Compound; System; Method; Remark; Result
In-Ga-Zn oxide (amorphous, 3:1:1 metal atomic ratio); "O atom (neighbours Ga at 1.92 Å (which has 4 O), Zn at 1.99 Å (4 O), In at 2.15 Å (5 O), In at 2.48 Å (6 O); 2.55 Å from the defect) at an O vacancy (charge 0; the missing O was bonded to 2 In, 1 Ga and 1 Zn; nearest metals In at 1.4 Å, Ga at 1.7 Å, Zn at 2.5 Å, In at 2.5 Å and In at 3.7 Å), 1 eV broadening, energies calibrated against the measured ZnO peak"; r²SCAN with a full core hole; "such values missed their lab check; a learned potential made the glass"; "leading-edge position of the O K-edge XAS at σ_abs = 0.25 Mb 532.07 eV; O K-edge XAS centroid (528–548 eV) 538.38 eV; energy position of peak 1 of 3 in the O K-edge X-ray absorption near-edge structure 533.9 eV; energy position of oxygen K-edge XANES peak 2 of 3 537.7 eV; O K-edge photoabsorption peak location (no. 3 of 3) 542.8 eV"
In-Ga-Zn oxide (amorphous, 1:2:1 metal atomic ratio); mean spectrum of 8 random O atoms, pristine, quenched model 2, 1 eV broadening, energies calibrated against the measured ZnO peak; LAK with a full core hole on r²SCAN geometries; "such values missed their lab check; a learned potential made the glass"; "leading-edge position of the O K-edge XAS at σ_abs = 0.25 Mb 531.92 eV; O K-edge XAS centroid (528–548 eV) 538.68 eV; energy position of peak 1 of 2 in the O K-edge X-ray absorption near-edge structure 535.0 eV; energy position of oxygen K-edge XANES peak 2 of 2 537.6 eV"
InGaZnO4 in a low-density amorphous state at 5.24 g/cm³; O atom (neighbours Ga at 1.89 Å (which has 4 O), Ga at 1.91 Å (5 O), Zn at 2.04 Å (4 O), In at 2.42 Å (5 O)), pristine, quenched model 2, 1 eV broadening, energies calibrated against the measured ZnO peak; r²SCAN with a full core hole; "such values missed their lab check; a learned potential made the glass"; "leading-edge position of the O K-edge XAS at σ_abs = 0.25 Mb 532.83 eV; O K-edge XAS centroid (528–548 eV) 538.44 eV; energy position of peak 1 of 2 in the O K-edge X-ray absorption near-edge structure 534.8 eV; energy position of oxygen K-edge XANES peak 2 of 2 541.8 eV"
In-Ga-Zn oxide (amorphous, 1:3:2 metal atomic ratio); O atom (neighbours Ga at 1.87 Å (which has 4 O), Ga at 1.91 Å (4 O), Zn at 2.04 Å (4 O)), pristine, quenched model 2, 1 eV broadening, energies calibrated against the measured ZnO peak; r²SCAN with half a core hole; "such values missed their lab check; a learned potential made the glass"; "leading-edge position of the O K-edge XAS at σ_abs = 0.25 Mb 532.61 eV; O K-edge XAS centroid (528–548 eV) 538.73 eV; energy position of peak 1 of 3 in the O K-edge X-ray absorption near-edge structure 535.1 eV; energy position of oxygen K-edge XANES peak 2 of 3 538.3 eV; O K-edge photoabsorption peak location (no. 3 of 3) 543.2 eV"
In-Ga-Zn oxide (amorphous, 2:1:1 metal atomic ratio); O atom (neighbours Ga at 2.01 Å (which has 5 O), In at 2.07 Å (5 O), In at 2.08 Å (6 O), Zn at 2.18 Å (5 O)), 1 eV broadening applied, energies calibrated with the experimental ZnO peak, for defect-free quenched realization 2 after reorganising to a lower-energy structure; r²SCAN with half a core hole; "such values missed their lab check; a learned potential made the glass"; "leading-edge position of the O K-edge XAS at σ_abs = 0.25 Mb 532.13 eV; O K-edge XAS centroid (528–548 eV) 538.87 eV; energy position of peak 1 of 3 in the O K-edge X-ray absorption near-edge structure 535.1 eV; energy position of oxygen K-edge XANES peak 2 of 3 539.5 eV; O K-edge photoabsorption peak location (no. 3 of 3) 541.4 eV"
In-Ga-Zn oxide (amorphous, 5:1:6 metal atomic ratio); "O atom (neighbours Zn at 1.89 Å (which has 4 O), Zn at 1.91 Å (4 O), Zn at 2.07 Å (3 O), In at 2.21 Å (7 O); 2.88 Å from the defect) at an O vacancy (charge 0; the missing O was bonded to 1 In and 3 Zn; nearest metals In at 1.5 Å, Zn at 1.5 Å, Zn at 2.4 Å, Zn at 2.9 Å and In at 3.5 Å), 1 eV broadening, energies calibrated against the measured ZnO peak"; r²SCAN with half a core hole; "such values missed their lab check; a learned potential made the glass; it may ionize in a larger cell"; "leading-edge position of the O K-edge XAS at σ_abs = 0.25 Mb 532.03 eV; O K-edge XAS centroid (528–548 eV) 538.96 eV; energy position of peak 1 of 4 in the O K-edge X-ray absorption near-edge structure 534.0 eV; energy position of oxygen K-edge XANES peak 2 of 4 535.5 eV; O K-edge photoabsorption peak location (no. 3 of 4) 538.7 eV; oxygen K-edge absorption peak energy (4th of 4 peaks) 546.0 eV"
amorphous In-Ga-Zn oxide (In:Ga:Zn = 4:2:3); "O atom (of a hydroxyl; neighbours Zn at 2.02 Å (which has 4 O), In at 2.21 Å (6 O), Zn at 2.26 Å (5 O); H at 0.970 Å; 0.97 Å from the defect) at interstitial H (charge +1; as a hydroxyl; nearest metals Zn at 2.5 Å, Zn at 2.7 Å, Zn at 2.8 Å, In at 2.9 Å and Ga at 3.6 Å), 1 eV broadening, energy scale calibrated to ZnO's measured peak"; r²SCAN with a full core hole; "such values missed their lab check; a learned potential made the glass"; "leading-edge position of the O K-edge XAS at σ_abs = 0.25 Mb 533.28 eV; O K-edge XAS centroid (528–548 eV) 539.35 eV; energy position of peak 1 of 2 in the O K-edge X-ray absorption near-edge structure 536.2 eV; energy position of oxygen K-edge XANES peak 2 of 2 540.6 eV"
In-Ga-Zn oxide (amorphous, 5:1:3 metal atomic ratio); O atom (neighbours Ga at 1.90 Å (which has 5 O), Zn at 2.00 Å (4 O), In at 2.22 Å (5 O), In at 2.30 Å (5 O)), pristine, quenched model 3, 1 eV broadening, energies calibrated against the measured ZnO peak; r²SCAN with a full core hole; "such values missed their lab check; a learned potential made the glass"; "leading-edge position of the O K-edge XAS at σ_abs = 0.25 Mb 532.50 eV; O K-edge XAS centroid (528–548 eV) 538.19 eV; energy position of peak 1 of 2 in the O K-edge X-ray absorption near-edge structure 534.4 eV; energy position of oxygen K-edge XANES peak 2 of 2 538.4 eV"